Simulation summary

1. bixbyite In2O3 (Ia-3), Ni migration by the interstitial mechanism, path: the lowest for long-range travel, charge +2: HSE (remark: the supercell may bias an open shell's anisotropy; a loosely converged saddle; not checked against measurements) lowest principal value of the saddle's elastic dipole less the ground state's orientation average (positive if it expands the crystal) 0.6 eV, middle principal value of the saddle's elastic dipole less the ground state's orientation average (positive if it expands the crystal) 9.8 eV, highest principal value of the saddle's elastic dipole less the ground state's orientation average (positive if it expands the crystal) 11.5 eV
2. alpha-quartz GeO2 (P3121), As migration by the interstitial mechanism, path: the lowest for long-range travel, charge -1: GGA-PBEsol (remark: a rival form or path lies close; not checked against measurements) lowest principal value of the saddle's elastic dipole less the ground state's orientation average (positive if it expands the crystal) -3.8 eV, middle principal value of the saddle's elastic dipole less the ground state's orientation average (positive if it expands the crystal) -0.9 eV, highest principal value of the saddle's elastic dipole less the ground state's orientation average (positive if it expands the crystal) 8.3 eV
3. zinc-blende ZnS (F-43m), He_{i} diffusion, path: the lowest for long-range travel, charge 0: GGA-PBEsol (remark: not checked against measurements) lowest principal value of the saddle's elastic dipole less the ground state's orientation average (positive if it expands the crystal) -2.0 eV, middle principal value of the saddle's elastic dipole less the ground state's orientation average (positive if it expands the crystal) 2.8 eV, highest principal value of the saddle's elastic dipole less the ground state's orientation average (positive if it expands the crystal) 2.8 eV
4. rutile SnO2 (P42/mnm), vacancy-assisted diffusion of substitutional Ge on Sn sites, path: the lowest for long-range travel, charge -4: HSE (remark: depends on the cell's size; a rival form or path lies close; not checked against measurements) lowest principal value of the saddle's elastic dipole less the ground state's orientation average (positive if it expands the crystal) 4.0 eV, middle principal value of the saddle's elastic dipole less the ground state's orientation average (positive if it expands the crystal) 15.9 eV, highest principal value of the saddle's elastic dipole less the ground state's orientation average (positive if it expands the crystal) 21.8 eV
5. θ-TaN, vacancy-assisted diffusion of substitutional Co on Ta sites, path: the lowest for long-range travel within one plane: GGA-PBEsol (remark: a rival form or path lies close; a doubtful electronic state; not checked against measurements) lowest principal value of the saddle's elastic dipole less the ground state's orientation average (positive if it expands the crystal) 0.0 eV, middle principal value of the saddle's elastic dipole less the ground state's orientation average (positive if it expands the crystal) 4.1 eV, highest principal value of the saddle's elastic dipole less the ground state's orientation average (positive if it expands the crystal) 17.4 eV
6. zircon (ZrSiO4), Mn_{i} diffusion, path: the lowest for long-range travel along one line, charge +3: r²SCAN (remark: the supercell may bias an open shell's anisotropy; not checked against measurements) lowest principal value of the saddle's elastic dipole less the ground state's orientation average (positive if it expands the crystal) -2.2 eV, middle principal value of the saddle's elastic dipole less the ground state's orientation average (positive if it expands the crystal) 1.3 eV, highest principal value of the saddle's elastic dipole less the ground state's orientation average (positive if it expands the crystal) 3.2 eV
7. α-BeO, Zn_{i} diffusion, path: the lowest for long-range travel within one plane, charge 0: GGA-PBEsol (remark: a rival form or path lies close; not checked against measurements) lowest principal value of the saddle's elastic dipole less the ground state's orientation average (positive if it expands the crystal) -2.3 eV, middle principal value of the saddle's elastic dipole less the ground state's orientation average (positive if it expands the crystal) 1.7 eV, highest principal value of the saddle's elastic dipole less the ground state's orientation average (positive if it expands the crystal) 8.6 eV
8. zinc-blende GaP (F-43m), Be migration by the interstitial mechanism, path: the lowest for long-range travel, charge +2: r²SCAN (remark: not checked against measurements) lowest principal value of the saddle's elastic dipole less the ground state's orientation average (positive if it expands the crystal) -2.3 eV, middle principal value of the saddle's elastic dipole less the ground state's orientation average (positive if it expands the crystal) -2.2 eV, highest principal value of the saddle's elastic dipole less the ground state's orientation average (positive if it expands the crystal) 2.9 eV